First-principles data

formula  space group  case  method  remark  result
Sr2AuAl  R3m  -  rev-vdW-DF2  -  average volume per atom 34.6 Å3/atom
InAu2Sb  R-3m  -  MS0  -  density of states within about 0.2 eV of the Fermi energy 0.428 states/eV per atom; average Fermi velocity 11.44 10⁵ m/s
CaPdGaGe  R3m  -  DFT-r2SCAN  -  density of states within about 0.2 eV of the Fermi energy 0.418 states/eV per atom; average Fermi velocity 6.169 10⁵ m/s; intraband plasma frequency ωp (isotropic average) 4.985 eV; in-plane Drude plasma frequency 5.365 eV; c-axis Drude plasma frequency 4.122 eV; product of resistivity and electron mean free path, averaged over directions 14.27 10⁻¹⁶ Ω m²
WF3  C2/m  +2.4% biaxial strain in the (001) plane  DFT-HSE06  -  calculated minimum direct energy gap 1.114 eV
TiRuIrAl  F-43m  -  DFT-HSE06  -  calculated bandgap energy 0.95 eV
V2H  C222  -  DFT-PBEsol  -  heat of formation -0.20 eV/atom
C15 TiCr2  -  -3% biaxial strain in the (001) plane  DFT-HSE06  -  density of states within about 0.2 eV of the Fermi energy 0.342 states/eV per atom; strain energy per atom 23.23 meV atom⁻¹; average in-plane stress (tensile positive) -10.20 GPa
ordered Al1.5Ga0.5CO  Fmm2  +1.6% uniaxial strain along [010]  DFT-r2SCAN  -  lowest optical phonon frequency at Γ (imaginary shown as negative) 157.4 cm-1; direction-averaged optical dielectric constant 5.266; polarization-averaged long-wavelength refractive index 2.295
NbMoCr2C2  P4mm  -  DFT-r2SCAN  doubtful  nearest-neighbor distance averaged over Cr atoms 1.933 Å
Ti2NbAl3  Cmmm  -  optB86b-vdW  -  average volume per atom 16.2 Å3/atom
GaPSSe3  P1  -  DFT-PBEsol  -  transverse sound velocity vt of the polycrystalline aggregate 1.880 km s⁻¹; θD^el 213.1 K
In2Ga5N4As3  Cm  -  PET-OMAD-S (machine-learned potential)  -  heat of formation -0.16 eV/atom
Al3NO3  R-3m  -  DFT-r2SCAN  -  lowest optical phonon frequency at Γ (imaginary shown as negative) 231.1 cm-1; mean phonon thermal conductivity κph at a temperature of 300 K 42.30 W/mK; κph(300 K) perpendicular to the c axis 40.07 W/mK; lattice thermal conductivity κL along c at room temperature 46.78 W/mK; directionally averaged lattice thermal conductivity at room temperature without isotope scattering 42.35 W/mK
ordered PbSnS0.5Se1.5  Pmm2  +0.75% uniaxial strain along [010]  DFT-r2SCAN  -  strain energy per atom 0.598 meV atom⁻¹; uniaxial stress (tension positive) 0.905 GPa
VB2  R-3m  +1.6% uniaxial strain along [0001], other dimensions held  DFT-r2SCAN  -  lowest optical phonon frequency at Γ (imaginary shown as negative) 273.1 cm-1
ordered MgSe0.25Te0.75  R3m  -0.8% biaxial strain in the (0001) plane  DFT-r2SCAN  -  strain energy per atom 0.925 meV atom⁻¹; average in-plane stress (tensile positive) -0.587 GPa